Relaxed structures from a DFT study of La2O3 (P-3m1); A-type structure, in tension along [2-1-10]

They can include metastable forms, forms that only their symmetry keeps from distorting, and reference structures, such as a clean host or a free molecule. Many lattices were held, and may come from another functional.

The crystal (La2O3), relaxed in r2SCAN with its tensile strain held at 1% and its other strains free:
{"group": "C2/m", "cell": {"a": 6.772, "b": 3.972, "c": 6.111, "beta": 90.46}, "sites": [["La", "4i", 0.1694, 0.5, 0.7538], ["O", "2a", 0, 0, 0], ["O", "4i", 0.1674, 0.5, 0.3537]]}

The crystal (La2O3), relaxed in r2SCAN with its tensile strain held at 2.5% and its other strains free:
{"group": "C2/m", "cell": {"a": 6.716, "b": 4.031, "c": 6.093, "beta": 91.1}, "sites": [["La", "4i", 0.1732, 0.5, 0.2536], ["O", "2c", 0, 0, 0.5], ["O", "4i", 0.1684, 0.5, 0.8532]]}

The crystal (La2O3), relaxed in r2SCAN with its tensile strain held at 5% and its other strains free:
{"group": "C2/m", "cell": {"a": 6.634, "b": 4.13, "c": 6.068, "beta": 92.09}, "sites": [["La", "4i", 0.1792, 0.5, 0.2528], ["O", "2c", 0, 0, 0.5], ["O", "4i", 0.1701, 0.5, 0.8524]]}

The crystal (La2O3), relaxed in r2SCAN with its tensile strain held at 7.5% and its other strains free:
{"group": "C2/m", "cell": {"a": 6.569, "b": 4.228, "c": 6.047, "beta": 92.95}, "sites": [["La", "4i", 0.1843, 0.5, 0.7517], ["O", "2a", 0, 0, 0], ["O", "4i", 0.1719, 0.5, 0.3517]]}

The crystal (La2O3), relaxed in r2SCAN with its tensile strain held at 10% and its other strains free:
{"group": "C2/m", "cell": {"a": 6.514, "b": 4.326, "c": 6.027, "beta": 93.64}, "sites": [["La", "4i", 0.1885, 0.5, 0.7505], ["O", "2a", 0, 0, 0], ["O", "4i", 0.1736, 0.5, 0.3509]]}

The crystal (La2O3), relaxed in r2SCAN with its tensile strain held at 12.5% and its other strains free:
{"group": "C2/m", "cell": {"a": 6.47, "b": 4.425, "c": 6.004, "beta": 94.21}, "sites": [["La", "4i", 0.192, 0.5, 0.7493], ["O", "2a", 0, 0, 0], ["O", "4i", 0.1748, 0.5, 0.3499]]}

The crystal (La2O3), relaxed in r2SCAN with its tensile strain held at 15% and its other strains free:
{"group": "C2/m", "cell": {"a": 6.433, "b": 4.523, "c": 5.98, "beta": 94.68}, "sites": [["La", "4i", 0.195, 0.5, 0.7482], ["O", "2a", 0, 0, 0], ["O", "4i", 0.1757, 0.5, 0.3489]]}

The crystal (La2O3), relaxed in r2SCAN with its tensile strain held at 17.5% and its other strains free:
{"group": "C2/m", "cell": {"a": 6.403, "b": 4.621, "c": 5.956, "beta": 95.05}, "sites": [["La", "4i", 0.1974, 0.5, 0.2471], ["O", "2c", 0, 0, 0.5], ["O", "4i", 0.1764, 0.5, 0.8478]]}

The crystal (La2O3), relaxed in r2SCAN with its tensile strain held at 20% and its other strains free:
{"group": "C2/m", "cell": {"a": 6.377, "b": 4.72, "c": 5.93, "beta": 95.38}, "sites": [["La", "4i", 0.1994, 0.5, 0.7462], ["O", "2a", 0, 0, 0], ["O", "4i", 0.1767, 0.5, 0.347]]}

The crystal (La2O3), relaxed in r2SCAN with its tensile strain held at 22.5% and its other strains free:
{"group": "C2/m", "cell": {"a": 6.358, "b": 4.818, "c": 5.902, "beta": 95.64}, "sites": [["La", "4i", 0.2011, 0.5, 0.7454], ["O", "2a", 0, 0, 0], ["O", "4i", 0.1768, 0.5, 0.3462]]}

The crystal (La2O3), relaxed in r2SCAN with its tensile strain held at 25% and its other strains free:
{"group": "C2/m", "cell": {"a": 6.348, "b": 4.916, "c": 5.869, "beta": 95.92}, "sites": [["La", "4i", 0.2025, 0.5, 0.7448], ["O", "2a", 0, 0, 0], ["O", "4i", 0.1764, 0.5, 0.3453]]}

The crystal (La2O3), relaxed in r2SCAN with its tensile strain held at 27.5% and its other strains free:
{"group": "C2/m", "cell": {"a": 6.581, "b": 5.015, "c": 5.458, "beta": 95.6}, "sites": [["La", "4i", 0.1993, 0.5, 0.7561], ["O", "2a", 0, 0, 0], ["O", "4i", 0.1691, 0.5, 0.3287]]}

The crystal (La2O3), relaxed in r2SCAN with its tensile strain held at 25% and its other strains free:
{"group": "C2/m", "cell": {"a": 6.387, "b": 4.916, "c": 5.808, "beta": 95.81}, "sites": [["La", "4i", 0.2016, 0.5, 0.7466], ["O", "2a", 0, 0, 0], ["O", "4i", 0.1752, 0.5, 0.3431]]}

The crystal (La2O3), relaxed in PBEsol with its tensile strain held at 1% and its other strains free:
{"group": "C2/m", "cell": {"a": 6.723, "b": 3.943, "c": 6.025, "beta": 90.43}, "sites": [["La", "4i", 0.1693, 0.5, 0.7546], ["O", "2a", 0, 0, 0], ["O", "4i", 0.1674, 0.5, 0.3536]]}

The crystal (La2O3), relaxed in PBEsol with its tensile strain held at 2.5% and its other strains free:
{"group": "C2/m", "cell": {"a": 6.669, "b": 4.002, "c": 6.005, "beta": 91.01}, "sites": [["La", "4i", 0.1728, 0.5, 0.2544], ["O", "2c", 0, 0, 0.5], ["O", "4i", 0.1685, 0.5, 0.8531]]}

The crystal (La2O3), relaxed in PBEsol with its tensile strain held at 5% and its other strains free:
{"group": "C2/m", "cell": {"a": 6.59, "b": 4.1, "c": 5.978, "beta": 91.94}, "sites": [["La", "4i", 0.1785, 0.5, 0.7538], ["O", "2a", 0, 0, 0], ["O", "4i", 0.1703, 0.5, 0.3522]]}

The crystal (La2O3), relaxed in PBEsol with its tensile strain held at 7.5% and its other strains free:
{"group": "C2/m", "cell": {"a": 6.526, "b": 4.197, "c": 5.955, "beta": 92.7}, "sites": [["La", "4i", 0.1833, 0.5, 0.7528], ["O", "2a", 0, 0, 0], ["O", "4i", 0.1721, 0.5, 0.3513]]}

The crystal (La2O3), relaxed in PBEsol with its tensile strain held at 10% and its other strains free:
{"group": "C2/m", "cell": {"a": 6.473, "b": 4.295, "c": 5.931, "beta": 93.36}, "sites": [["La", "4i", 0.1874, 0.5, 0.7517], ["O", "2a", 0, 0, 0], ["O", "4i", 0.1736, 0.5, 0.3503]]}

The crystal (La2O3), relaxed in PBEsol with its tensile strain held at 12.5% and its other strains free:
{"group": "C2/m", "cell": {"a": 6.432, "b": 4.392, "c": 5.909, "beta": 93.86}, "sites": [["La", "4i", 0.1908, 0.5, 0.7505], ["O", "2a", 0, 0, 0], ["O", "4i", 0.1749, 0.5, 0.3492]]}

The crystal (La2O3), relaxed in PBEsol with its tensile strain held at 15% and its other strains free:
{"group": "C2/m", "cell": {"a": 6.395, "b": 4.49, "c": 5.885, "beta": 94.3}, "sites": [["La", "4i", 0.1936, 0.5, 0.7494], ["O", "2a", 0, 0, 0], ["O", "4i", 0.1758, 0.5, 0.3481]]}

The crystal (La2O3), relaxed in PBEsol with its tensile strain held at 17.5% and its other strains free:
{"group": "C2/m", "cell": {"a": 6.365, "b": 4.588, "c": 5.856, "beta": 94.65}, "sites": [["La", "4i", 0.1961, 0.5, 0.7486], ["O", "2a", 0, 0, 0], ["O", "4i", 0.1763, 0.5, 0.3468]]}

The crystal (La2O3), relaxed in PBEsol with its tensile strain held at 20% and its other strains free:
{"group": "C2/m", "cell": {"a": 6.345, "b": 4.685, "c": 5.824, "beta": 94.92}, "sites": [["La", "4i", 0.1979, 0.5, 0.7478], ["O", "2a", 0, 0, 0], ["O", "4i", 0.1764, 0.5, 0.3456]]}

The crystal (La2O3), relaxed in PBEsol with its tensile strain held at 22.5% and its other strains free:
{"group": "C2/m", "cell": {"a": 6.332, "b": 4.783, "c": 5.786, "beta": 95.23}, "sites": [["La", "4i", 0.1998, 0.5, 0.7474], ["O", "2a", 0, 0, 0], ["O", "4i", 0.1761, 0.5, 0.3443]]}

The crystal (La2O3), relaxed in PBEsol with its tensile strain held at 25% and its other strains free:
{"group": "C2/m", "cell": {"a": 6.346, "b": 4.88, "c": 5.715, "beta": 95.36}, "sites": [["La", "4i", 0.2004, 0.5, 0.7481], ["O", "2a", 0, 0, 0], ["O", "4i", 0.1751, 0.5, 0.342]]}

The crystal (La2O3), relaxed in PBEsol with its tensile strain held at 27.5% and its other strains free:
{"group": "C2/m", "cell": {"a": 6.575, "b": 4.978, "c": 5.316, "beta": 95.17}, "sites": [["La", "4i", 0.1979, 0.5, 0.2594], ["O", "2c", 0, 0, 0.5], ["O", "4i", 0.1674, 0.5, 0.8239]]}

The crystal (La2O3), relaxed in PBEsol with its tensile strain held at 26.25% and its other strains free:
{"group": "C2/m", "cell": {"a": 6.501, "b": 4.929, "c": 5.452, "beta": 95.1}, "sites": [["La", "4i", 0.198, 0.5, 0.7556], ["O", "2a", 0, 0, 0], ["O", "4i", 0.1703, 0.5, 0.331]]}

The crystal (La2O3), relaxed in PBEsol with its tensile strain held at 25% and its other strains free:
{"group": "C2/m", "cell": {"a": 6.422, "b": 4.88, "c": 5.589, "beta": 95.14}, "sites": [["La", "4i", 0.1987, 0.5, 0.7519], ["O", "2a", 0, 0, 0], ["O", "4i", 0.1728, 0.5, 0.3367]]}

The crystal (La2O3), relaxed in PBEsol with its tensile strain held at 23.75% and its other strains free:
{"group": "C2/m", "cell": {"a": 6.381, "b": 4.832, "c": 5.684, "beta": 95.19}, "sites": [["La", "4i", 0.1992, 0.5, 0.2497], ["O", "2c", 0, 0, 0.5], ["O", "4i", 0.1745, 0.5, 0.8402]]}

The crystal (La2O3), relaxed in RPBE with its tensile strain held at 1% and its other strains free:
{"group": "C2/m", "cell": {"a": 6.812, "b": 4.001, "c": 6.278, "beta": 90.7}, "sites": [["La", "4i", 0.1706, 0.5, 0.751], ["O", "2a", 0, 0, 0], ["O", "4i", 0.167, 0.5, 0.355]]}

The crystal (La2O3), relaxed in RPBE with its tensile strain held at 2.5% and its other strains free:
{"group": "C2/m", "cell": {"a": 6.743, "b": 4.061, "c": 6.276, "beta": 91.71}, "sites": [["La", "4i", 0.1762, 0.5, 0.7505], ["O", "2a", 0, 0, 0], ["O", "4i", 0.1676, 0.5, 0.3548]]}

The crystal (La2O3), relaxed in RPBE with its tensile strain held at 5% and its other strains free:
{"group": "C2/m", "cell": {"a": 6.655, "b": 4.16, "c": 6.275, "beta": 93.15}, "sites": [["La", "4i", 0.1843, 0.5, 0.7491], ["O", "2a", 0, 0, 0], ["O", "4i", 0.1687, 0.5, 0.3545]]}

The crystal (La2O3), relaxed in RPBE with its tensile strain held at 7.5% and its other strains free:
{"group": "C2/m", "cell": {"a": 6.591, "b": 4.259, "c": 6.279, "beta": 94.34}, "sites": [["La", "4i", 0.191, 0.5, 0.2471], ["O", "2c", 0, 0, 0.5], ["O", "4i", 0.17, 0.5, 0.8545]]}

The crystal (La2O3), relaxed in RPBE with its tensile strain held at 10% and its other strains free:
{"group": "C2/m", "cell": {"a": 6.537, "b": 4.358, "c": 6.28, "beta": 95.24}, "sites": [["La", "4i", 0.1959, 0.5, 0.7451], ["O", "2a", 0, 0, 0], ["O", "4i", 0.1712, 0.5, 0.3542]]}

The crystal (La2O3), relaxed in RPBE with its tensile strain held at 12.5% and its other strains free:
{"group": "C2/m", "cell": {"a": 6.491, "b": 4.457, "c": 6.281, "beta": 96.0}, "sites": [["La", "4i", 0.2, 0.5, 0.7431], ["O", "2a", 0, 0, 0], ["O", "4i", 0.1723, 0.5, 0.354]]}

The crystal (La2O3), relaxed in RPBE with its tensile strain held at 15% and its other strains free:
{"group": "C2/m", "cell": {"a": 6.448, "b": 4.556, "c": 6.284, "beta": 96.6}, "sites": [["La", "4i", 0.2034, 0.5, 0.2411], ["O", "2c", 0, 0, 0.5], ["O", "4i", 0.1732, 0.5, 0.8539]]}

The crystal (La2O3), relaxed in RPBE with its tensile strain held at 17.5% and its other strains free:
{"group": "C2/m", "cell": {"a": 6.407, "b": 4.655, "c": 6.292, "beta": 97.09}, "sites": [["La", "4i", 0.2061, 0.5, 0.739], ["O", "2a", 0, 0, 0], ["O", "4i", 0.1739, 0.5, 0.354]]}

The crystal (La2O3), relaxed in RPBE with its tensile strain held at 20% and its other strains free:
{"group": "C2/m", "cell": {"a": 6.364, "b": 4.754, "c": 6.308, "beta": 97.6}, "sites": [["La", "4i", 0.209, 0.5, 0.737], ["O", "2a", 0, 0, 0], ["O", "4i", 0.1743, 0.5, 0.3542]]}

The crystal (La2O3), relaxed in RPBE with its tensile strain held at 22.5% and its other strains free:
{"group": "C2/m", "cell": {"a": 6.322, "b": 4.853, "c": 6.329, "beta": 98.05}, "sites": [["La", "4i", 0.2114, 0.5, 0.7349], ["O", "2a", 0, 0, 0], ["O", "4i", 0.1743, 0.5, 0.3547]]}

The crystal (La2O3), relaxed in RPBE with its tensile strain held at 25% and its other strains free:
{"group": "C2/m", "cell": {"a": 6.278, "b": 4.952, "c": 6.361, "beta": 98.53}, "sites": [["La", "4i", 0.214, 0.5, 0.7328], ["O", "2a", 0, 0, 0], ["O", "4i", 0.1741, 0.5, 0.3553]]}

The crystal (La2O3), relaxed in RPBE with its tensile strain held at 32.5% and its other strains free:
{"group": "C2/m", "cell": {"a": 5.99, "b": 5.249, "c": 6.618, "beta": 99.82}, "sites": [["La", "4i", 0.227, 0.5, 0.7238], ["O", "2a", 0, 0, 0], ["O", "4i", 0.177, 0.5, 0.3586]]}

The crystal (La2O3), relaxed in RPBE with its tensile strain held at 30% and its other strains free:
{"group": "C2/m", "cell": {"a": 6.133, "b": 5.15, "c": 6.487, "beta": 99.36}, "sites": [["La", "4i", 0.2207, 0.5, 0.7276], ["O", "2a", 0, 0, 0], ["O", "4i", 0.175, 0.5, 0.3572]]}

The crystal (La2O3), relaxed in RPBE with its tensile strain held at 27.5% and its other strains free:
{"group": "C2/m", "cell": {"a": 6.218, "b": 5.051, "c": 6.403, "beta": 98.88}, "sites": [["La", "4i", 0.2166, 0.5, 0.7306], ["O", "2a", 0, 0, 0], ["O", "4i", 0.1745, 0.5, 0.3561]]}
